compound, symmetry, functional, states at Fermi level with spin-orbit coupling [per eV per atom]
La12Co6Sn, No. 204, r2SCAN, 0.64